Simulation summary

ωB97M-V//r²SCAN+rVV10 run on amorphous HfO2 with 6.7 OH per nm², reaction C5H13O2Si* + H2 → C5H14O2Si + H* at a full inhibitor layer of trimethoxy(propyl)silane (bound by Si(nPr)(OMe)3 + H* → SiC5H13O2* + CH4O; 2.5 per nm²), 1.19 nm² cell (remark: r2SCAN+rVV10 missed its lab check on layers' densities and losses; one patch of a glass that a learned potential made; the reference surface relaxed to a lower form) finished: E(adsorbed products) − E(separated reactants) = 1.65 eV, E(separated products) − E(separated reactants) = 2.40 eV, desorption energy of the gaseous by-product = 0.75 eV
rev-vdW-DF2//r²SCAN+rVV10 run on clean tungsten (110) surface, reaction Hf(OiPr)4 → Hf(OiPr)3* + OiPr* (Hf(OiPr)4 = tetraisopropoxohafnium) at a full inhibitor layer of acetylacetone (enol) (bound by Hacac → C5H7O2* + ½ H2; 2.7 per nm²), less one molecule per cell,, simulation cell cross-section 1.48 nm² (remark: not checked against measurements) finished: E(adsorbed products) − E(separated reactants) = -1.08 eV
r²SCAN+rVV10//rev-vdW-DF2 run on the reaction Ru(dmbd)* + O* → Ru* + CH3C(CH2)C(CH2)(CH3)O* on Ru(10-11), dmbd: 2,3-dimethylbutadiene (remark: this method puts whole depositions too far uphill) finished: reaction energy with each species adsorbed separately = 1.00 eV
rev-vdW-DF2 run on elementary step WI4* + * → WI3* + I* on tetragonal WSi2(112) with Si termination (remark: this method puts whole depositions too far uphill; the surface itself rearranges) finished: reaction energy with each species adsorbed separately = -1.80 eV
optB88-vdW//rev-vdW-DF2 run on Al(Me-amd)(CH3)* → Al(Me-amd)* + CH3* on the Al/Ni-terminated NiAl(110) surface, Me-amd: N,N'-dimethylacetamidinate (remark: this method puts whole depositions too far uphill) finished: reaction energy with each species adsorbed separately = 0.74 eV
optB88-vdW//rev-vdW-DF2 run on Rh(111) surface reaction step RhCl(CO)2(s) + BH2(s) → Rh(CO)2(s) + BH2Cl(s), with (s) denoting an adsorbed surface species (remark: this method puts whole depositions too far uphill) finished: reaction energy with each species adsorbed separately = 0.25 eV
optB88-vdW//r²SCAN+rVV10 run on Si(100)-(2×1) with H-Si-Si-H surface dimers (one H per dimer atom), reaction Si-H* + GeCl4 → Si-Cl* + GeHCl3, simulation cell cross-section 1.18 nm² (remark: not checked against measurements) finished: E(adsorbed products) − E(separated reactants) = -0.78 eV, E(separated products) − E(separated reactants) = -0.43 eV, desorption energy of the gaseous by-product = 0.35 eV
rev-vdW-DF2 run on the reaction SiH2Cl* → SiHCl* + H* on Mo(321) (remark: not checked against measurements) finished: reaction energy with each species adsorbed separately = -0.40 eV
optB88-vdW//r²SCAN+rVV10 run on a-Si3N4 slab terminated by NH2 (4.3 nm⁻²) and NH (4.3 nm⁻²), reaction [C2H3O2]* + MoO2Br2 → Br* + [C2H3O2]MoO2Br at a full inhibitor layer of acetic acid (bound by AcOH + NH2* → C2H3O2* + NH3; 4.3 per nm²), less one molecule per cell,, simulation cell cross-section 1.16 nm² (remark: not checked against measurements; its edge-sharing tetrahedra may be unusually reactive; one patch of a glass that a learned potential made; the slab has a lower form) finished: E(separated products) − E(separated reactants) = 0.46 eV
RPBE//r²SCAN+rVV10 run on clean (100)-oriented TiN surface, reaction InMe3 → C3H8In* + H* (by C-H scission, with the H going to the surface's N; InMe3 = trimethylindium), simulation cell cross-section 1.16 nm² (remark: not checked against measurements) finished: E(adsorbed products) − E(separated reactants) = 1.50 eV
rev-vdW-DF2 run on splitting of Al(C2H5)2Br* into Al(C2H5)Br* + C2H5* on the mixed aluminum/scandium-terminated Al3Sc(111) surface (remark: this method puts whole depositions too far uphill) finished: reaction energy with each species adsorbed separately = -0.09 eV
RPBE//rev-vdW-DF2 run on the reaction CH3CH* → CH3* + CH* on Ir(211) (remark: not checked against measurements) finished: reaction energy with each species adsorbed separately = -0.16 eV
RPBE//rev-vdW-DF2 run on reaction SiH3SiHSiH3* → SiH3SiH* + SiH3* on Si/Ti-terminated C54-TiSi2(131) (axes a < b < c) (remark: not checked against measurements; an adsorbate has partly split) finished: reaction energy with each species adsorbed separately = -0.83 eV
RPBE//rev-vdW-DF2 run on dissociation of adsorbed CH2 into CH* and H* on Al-terminated θ-CuAl2(001) (remark: not checked against measurements) finished: reaction energy with each species adsorbed separately = 0.38 eV
rev-vdW-DF2//r²SCAN+rVV10 run on pristine Al(111) surface, reaction MoO2Cl2 → MoOCl2* + O* (dissociative adsorption), periodic surface cell, 1.10 nm² (remark: not checked against measurements) finished: reaction energy for the lowest-energy site found, from separated reactants to product = -3.63 eV
rev-vdW-DF2//r²SCAN+rVV10 run on amorphous Ta2O5 surface bearing 4.7 OH groups per nm², reaction O-H* + MoO2(acac)2 → O-MoO(OH)(acac)2* (MoO2(acac)2 = bis(acetylacetonato)dioxomolybdenum), simulation cell cross-section 1.27 nm² (remark: not checked against measurements; one patch of a glass that a learned potential made; the slab has a lower form) finished: E(adsorbed products) − E(separated reactants) = -0.73 eV
r²SCAN+rVV10//rev-vdW-DF2 run on cleavage of fluorine from surface-bound SiHF, with SiH and F both staying adsorbed, on Mo5Si3(110) terminated by silicon (remark: not checked against measurements) finished: reaction energy with each species adsorbed separately = 0.26 eV
rev-vdW-DF2//r²SCAN+rVV10 run on a-SiO2 surface terminated by 4.1 Si-CH3 nm⁻², reaction BuSH → SBu* + H* (by S-H scission, opening one of the surface's Si-O bonds; BuSH = butanethiol), simulation cell cross-section 1.45 nm² (remark: not checked against measurements; may include the release of crowding strain; one patch of a glass that a learned potential made; the slab may have a lower form) finished: E(adsorbed products) − E(separated reactants) = -0.04 eV
r²SCAN+rVV10 run on amorphous Al2O3 surface bearing 7.2 OH groups per nm², reaction [C6H13S]* + MoO2Cl2 → Cl* + [C6H13S]MoO2Cl at a full inhibitor layer of hexanethiol (bound by HexSH + OH* → C6H13S* + H2O; 4.5 per nm²), simulation cell cross-section 1.11 nm² (remark: not checked against measurements; one patch of a glass that a learned potential made; the slab has a lower form) finished: E(adsorbed products) − E(separated reactants) = -0.46 eV
r²SCAN+rVV10//rev-vdW-DF2 run on reaction of adsorbed H2 with adsorbed O to give adsorbed OH and adsorbed H on the Si-terminated (112) surface of tetragonal MoSi2 (remark: not checked against measurements) finished: reaction energy with each species adsorbed separately = -1.14 eV
RPBE//rev-vdW-DF2 run on the reaction CH2NH2* → CH2* + NH2* on Hf/N-terminated HfN(100) (remark: not checked against measurements; the program warned about an electronic state) finished: reaction energy with each species adsorbed separately = -0.17 eV
rev-vdW-DF2//r²SCAN+rVV10 run on I-covered Ti(0001) (0.8 I atoms per nm² on the terrace), etch step *TiI2 + *I → TiI3(g) (the Ti is an adatom, and takes I from the terrace), 1.19 nm^2 surface supercell (remark: not checked against measurements; its electronic state is in doubt; r2SCAN+rVV10's magnetism here may be an artefact; the open-shell product is less sure) finished: ΔE_rxn including desorption of the products = 5.95 eV, product desorption energy = 5.85 eV
optB88-vdW//rev-vdW-DF2 run on formation of surface-bound Al(acac) and one I adatom from Al(acac)I adsorbed on the Al/Ir-terminated (110) facet of IrAl, acac: acetylacetonate (remark: this method puts whole depositions too far uphill) finished: reaction energy with each species adsorbed separately = -0.24 eV
HSE06-D3(BJ)//r²SCAN+rVV10 run on AlN(0001) with 0.75 ML NH2 + 0.25 ML NH3 on the surface Al atoms, reaction N-H* + Ru(acac)3 → N-Ru(acac)2* + Hacac (Ru(acac)3 = tris(acetylacetonato)ruthenium), simulation cell cross-section 1.00 nm² (remark: not checked against measurements; the polar slab has an unscreened field) finished: E(adsorbed products) − E(separated reactants) = 0.22 eV, E(separated products) − E(separated reactants) = 0.45 eV, desorption energy of the gaseous by-product = 0.23 eV
RPBE//rev-vdW-DF2 run on CH2CCH2* dissociation into CH2C* and CH2* on Cu(111) (remark: not checked against measurements) finished: reaction energy with each species adsorbed separately = 1.06 eV
RPBE//rev-vdW-DF2 run on loss of one H atom from adsorbed CH3CCHCCH2 to the Co/Si-terminated CoSi(100) surface, leaving CH3CCHCCH* and H* (remark: not checked against measurements) finished: reaction energy with each species adsorbed separately = -0.07 eV
rev-vdW-DF2//r²SCAN+rVV10 run on clean InAs(110), reaction Al (adatom) + In (top layer) → Al (top layer) + In (adatom) (an adatom's exchange into the top layer), 1.57 nm² cell (remark: not checked against measurements; its electronic state is in doubt) finished: reaction energy = -0.83 eV
RPBE//rev-vdW-DF2 run on cleavage of fluorine from surface-bound SiF4, with SiF3 and F both staying adsorbed, on NiSi2(111) terminated by silicon (remark: not checked against measurements) finished: reaction energy with each species adsorbed separately = -0.44 eV
rev-vdW-DF2 run on loss of one H atom from adsorbed CH3CHCH2 to the Al/Co-terminated CoAl(110) surface, leaving CH3CHCH* and H* (remark: not checked against measurements) finished: reaction energy with each species adsorbed separately = -0.23 eV
ωB97M-V//r²SCAN+rVV10 run on (2×1)-reconstructed Si0.5Ge0.5(100) with each dimer atom capped by one H, reaction Ge-H* + SiH2Cl2 → Ge-SiH2Cl* + HCl, simulation cell cross-section 1.22 nm² (remark: not checked against measurements; one random arrangement of the alloy) finished: E(adsorbed products) − E(separated reactants) = 0.28 eV, E(separated products) − E(separated reactants) = 0.50 eV, desorption energy of the gaseous by-product = 0.23 eV
optB88-vdW//rev-vdW-DF2 run on C2H6* dissociation to C2H5* + H* on Si-terminated PtSi(011) (cell axes ordered b < a < c) (remark: not checked against measurements) finished: reaction energy with each species adsorbed separately = -1.03 eV
RPBE//rev-vdW-DF2 run on the reaction Zr(N(CH3)2)3* → Zr(N(CH3)2)2* + N(CH3)2* on Si-terminated ZrSi2(021) (axes c < a < b) (remark: this method puts whole depositions too far uphill) finished: reaction energy with each species adsorbed separately = -0.57 eV